Simulation summary

| formula | symmetry | case | functional | work function [eV] |
|---|---|---|---|---|
| SnAuCu | - | (001) slab, about 13 Å thick, with Sb for the outermost Sn | GGA-PBE | 4.6 |
| hexagonal YLa(112̄0) slab | No. 187 | 7.1 Å film | LDA | 3.1 |
| CsCl-type AgLi(1 1 0) slab | No. 221 | 9.0 Å film | r²SCAN | 3.5 |
| tetragonal AuNiMn₂(1 1 0) slab | No. 123 | 4.2 Å film | GGA-PBE | 4.4 |